Computed values

According to SevenNet-l3i5 (machine-learned potential), Sr4Ca4Si3Ge (I4mm, No. 107) has a polycrystalline transverse sound velocity of 2.311 km/s and a θD from the mean sound velocity of 242.7 K.